DFT results

Task: estimate the r2SCAN result for the (101) surface of Pd2Cu (I4/mmm) (13.2 Å film).
Answer: surface energy 1.8 J m⁻²

Q: What does HSE06 give for a (11-20)-oriented surface of NbTiHfN₃ (P3m1) (6.2 Å thick layer) (remark: doubtful: it includes the strain energy of another functional's geometry)?
A: The surface energy is 2.6 J m⁻².

Q: What does r2SCAN give for the (010) surface of Au7Zn2Ga2 (Imm2) (12.4 Å film)?
A: The surface energy is 0.6 J m⁻².

Q: What does rev-vdW-DF2 give for the (110) surface of ThSi2-type YSi2 (I41/amd) (5.5 Å film) (remark: doubtful: it includes the strain energy of another functional's geometry)?
A: The surface energy is 1.0 J m⁻².

Task: estimate the PBEsol result for a (11-20)-oriented surface of CuMgAs (P3m1) (6.2 Å thick layer).
Answer: surface energy 0.7 J m⁻²

Task: estimate the HSE06 result for a (100)-oriented surface of MoTa (P4/nmm) (4.8 Å thick layer) (remark: doubtful: it includes the strain energy of another functional's geometry).
Answer: surface energy 3.5 J m⁻²

Q: What does PBEsol give for a (100)-oriented surface of CuFrF₃ (I4/mcm) (13.3 Å thick layer)?
A: The surface energy is 0.2 J m⁻².

Task: estimate the r2SCAN result for the (010) surface of Sr5Ca (Pmmn) (6.2 Å film).
Answer: surface energy 0.5 J m⁻²

Q: What does PET-OMat-S (machine-learned potential) give for the (100) surface of Pt4Ni3Ga (I4/mmm) (7.7 Å film)?
A: The surface energy is 1.9 J m⁻².

Q: What does rev-vdW-DF2 give for a (10-10)-oriented surface of HgPdLa (P-62m) (13.4 Å thick layer) (remark: doubtful: it includes the strain energy of another functional's geometry)?
A: The surface energy is 1.2 J m⁻².

Q: What does SevenNet-l3i5 (machine-learned potential) give for the (101) surface of Nb5Cr4Fe (P4/mmm) (9.0 Å film)?
A: The surface energy is 2.3 J m⁻².

Q: What does r2SCAN give for a (010)-oriented surface of ordered W₀.₅Mo₀.₅Ge₂ (Cmmm) (12.3 Å thick layer)?
A: The surface energy is 1.6 J m⁻².

Task: estimate the MS-B86bl result for a (100)-oriented surface of ordered W₀.₈Mo₀.₂ (I4/m) (10.6 Å thick layer) (remark: doubtful: it includes the strain energy of another functional's geometry).
Answer: surface energy 3.9 J m⁻²

Q: What does PET-OMat-S (machine-learned potential) give for a (100)-oriented surface of GaAu₅Sr (I-4m2) (7.1 Å thick layer)?
A: The surface energy is 0.7 J m⁻².

Task: estimate the WC result for a (010)-oriented surface of Rh₅Si₃ (Pbam) (15.2 Å thick layer) (remark: doubtful: it includes the strain energy of another functional's geometry).
Answer: surface energy 2.2 J m⁻²

Task: estimate the r2SCAN result for the (11-20) surface of In2Al2P3As (P3m1) (8.1 Å film).
Answer: surface energy 0.7 J m⁻²

Q: What does SCAN give for the (100) surface of RbNaS (P4/nmm) (7.0 Å film) (remark: doubtful: it includes the strain energy of another functional's geometry)?
A: The surface energy is 0.4 J m⁻².

Task: estimate the HSE06 result for a (001)-oriented surface of CuMn₂As₂O₈ (P-1) (12.3 Å thick layer) (remark: doubtful: it includes the strain energy of another functional's geometry).
Answer: surface energy 0.3 J m⁻²

Q: What does PBEsol give for a (110)-oriented surface of AlTl₂NaF₆ (Fm-3m) (5.9 Å thick layer)?
A: The surface energy is 0.3 J m⁻².

Q: What does LDA give for the (10-10) surface of Sc3CoIn3Ge2 (P-62m) (18.2 Å film) (remark: doubtful: it includes the strain energy of another functional's geometry)?
A: The surface energy is 1.2 J m⁻².

Task: estimate the PBEsol result for a (10-11)-oriented surface of Cu₂Ir₃ (R-3m) (9.2 Å thick layer).
Answer: surface energy 2.8 J m⁻²

Task: estimate the HSEsol result for a (10-11)-oriented surface of InGeBr₃ (R-3) (12.2 Å thick layer) (remark: doubtful: it includes the strain energy of another functional's geometry).
Answer: surface energy 0.1 J m⁻²

Q: What does r2SCAN give for a (100)-oriented surface of Cu₃Pt (I4/mmm) (5.6 Å thick layer)?
A: The surface energy is 1.9 J m⁻².

Task: estimate the PET-OMat-S (machine-learned potential) result for the (110) surface of Fe3Al5 (P4/mmm) (6.2 Å film).
Answer: surface energy 1.8 J m⁻²